Task: estimate the r2SCAN+rVV10 result for a (0001) slab of Ag2MoBr6 [P-31c, #163].
Answer: ΔE_ads(CO) with the XC functional of this run -0.252 eV and CO bond distance in the adsorbed state 1.138 angstrom

Task: estimate the DFT (r2SCAN) result for a (001) slab of RbHfF5 [Cmce, #64].
Answer: ΔE_ads(CO) with the XC functional of this run -0.155 eV and CO bond distance in the adsorbed state 1.124 angstrom

Task: estimate the r2SCAN+rVV10 result for a (001) slab of AgMnBr4 [P21/c, #14].
Answer: ΔE_ads(CO) with the XC functional of this run -0.11 eV and CO bond distance in the adsorbed state 1.127 angstrom

Task: estimate the r2SCAN+rVV10 result for a (001) slab of KSn2Br5 [I4/mcm, #140].
Answer: ΔE_ads(CO) with the XC functional of this run -0.25 eV

Task: estimate the DFT (r2SCAN) result for MgInF5 [C2/c, #15].
Answer: ΔE_ads(CO) with the XC functional of this run -0.346 eV and CO bond distance in the adsorbed state 1.122 angstrom

Q: What does r2SCAN+rVV10 give for a (11-20) slab of InSnBr3 [R3c, #161]?
A: The ΔE_ads(CO) with the XC functional of this run is -0.184 eV and the CO bond distance in the adsorbed state is 1.125 angstrom.

Q: What does r2SCAN+rVV10 give for a (0001) slab of Pt3Sb4Se2 [P31m, #157]?
A: The ΔE_ads(CO) with the XC functional of this run is -0.34 eV.